When the lithium manganese chromium oxide Li₅Mn₃Cr₂O₁₀ [#2] is calculated with r²SCAN+U, the calculated bandgap energy is 1.41 eV.
We ran r²SCAN on intermetallic Yb₂Pd₃Ga₉ [#15] and found that its interband part of Im ε(ω) at a photon energy of 3 eV is 16 and its interband part of Im ε(ω) at a photon energy of 5 eV is 8.0.